DFT results

pristine Ru(0001), reaction Mo(MeCp)(CO)2(NO) → Mo(MeCp)(CO)2* + NO* (Mo(MeCp)(CO)2(NO) = dicarbonyl(methylcyclopentadienyl)(nitrosyl)molybdenum), simulation cell cross-section 1.01 nm² / r2SCAN+rVV10 / Bader charge of the reacting Ru atom at the transition state: 0.23 e / Bader charge of the reacting Mo atom at the transition state: 1.35 e / Bader charge of the reacting N atom at the transition state: -0.42 e